First-principles data

hydroxylated monoclinic HfO2(-111), with 2.3 terminal OH and 2.3 bridging OH per nm², Cl atom (bonded to Ge, and to Hf of the surface) of intact adsorbed GeCl4, coverage 0.76 per nm² / r²SCAN+rVV10 (remark: at best metastable, as a reacted form is lower) / Cl-Ge bond distance: 2.42 Å / r(Cl_ads–Hf_surf): 2.54 Å / height relative to the topmost heavy atom of the surface before adsorption: 1.0 Å